* Cu1 Hf1 In1 Se3 [Cmcm], substitutional Pb impurity at the In site (Pb_In), 1 out of 6: DFT-PBEsol (remark: doubtful: the moment doesn't fit the electron count, so bands are partly filled on this k-mesh) net spin moment of the cell 0.636 μB, largest spin moment on one atom 0.053 μB
* Hf2 N5 V1 Zr2 [C2/m]: PBEsol+DMFT largest lasting moment of a d shell in the paramagnet 1.487 μB, largest instantaneous moment of a d shell 2.193 μB, mass enhancement of the quasiparticles 2.889
* Hf3Te2 [I4/mmm], Ir substituting for Hf (10-fold site), 1 in 15: hybrid DFT (HSE06) (remark: doubtful: it includes the strain energy of another functional's geometry) substitution energy 0.27 eV
* B2 MgTb(110) slab, 8.0 Å slab: DFT-PBEsol density of states within about 0.2 eV of the Fermi level 4.328 states/eV per atom, spin polarisation near the Fermi level -73.79 %, largest spin moment on one atom 5.910 μB
* Ta2N [P-31m], neutral N vacancy (site 1 of 2), 27-atom cell: DFT-PBEsol density of states within about 0.4 eV of the Fermi level 0.465 states/eV per atom
* Hf1 O8 Ti2 W1 [Cmmm]: SevenNet-l3i5 (machine-learned potential) volume 11.6 Å³ per atom
* Co2 Pd1 Pt1 Si2 [P4mm]: PBEsol+SOC density of states within about 0.4 eV of the Fermi level 0.837 states/eV per atom
* Ag2 Au1 In1(11-20) slab [P-3m1], 9.1 Å slab: DFT (r2SCAN) density of states within about 0.2 eV of the Fermi level 0.314 states/eV per atom